[r2SCAN] tetragonal CsRb2OsO4 (space group I-4m2, no. 119), 189Os nuclear gamma resonance (NGR) spectrum: electric quadrupole interaction parameter eQV_zz for osmium = 45.91 mm/s, main component Vzz of the EFG tensor at Os = 64.5 ×10²¹ V/m², quadrupole asymmetry parameter for osmium = 0.40
[r2SCAN] hexagonal Gd3OsAl3Ge2 (space group P-62m, no. 189), 189Os nuclear gamma resonance (NGR) spectrum: electric quadrupole interaction parameter eQV_zz for osmium = -5.99 mm/s, main component Vzz of the EFG tensor at Os = -8.41 ×10²¹ V/m², quadrupole asymmetry parameter for osmium = 0.00
[r2SCAN] tetragonal GdCoOsSi2 (space group I-4m2, no. 119), 189Os nuclear gamma resonance (NGR) spectrum: electric quadrupole interaction parameter eQV_zz for osmium = 3.47 mm/s, main component Vzz of the EFG tensor at Os = 4.88 ×10²¹ V/m², quadrupole asymmetry parameter for osmium = 0.01
[r2SCAN] trigonal Na5Os3O12 (space group P31m, no. 157), 189Os nuclear gamma resonance (NGR) spectrum: electric quadrupole interaction parameter eQV_zz for osmium = 15.32 mm/s, main component Vzz of the EFG tensor at Os = 21.5 ×10²¹ V/m², quadrupole asymmetry parameter for osmium = 0.33